DFT results

compound  case  theory  remark  energy of mixing from MoTe2 and WTe2 as such sheets [meV/atom]
WMoTe₄  sheet  MACE-MPA-0 (machine-learned potential)  -  4.168
W₂MoTe₆  sheet  Stillinger-Weber (force field)  doubtful: the cell and its end members may not have kept one structure  0.001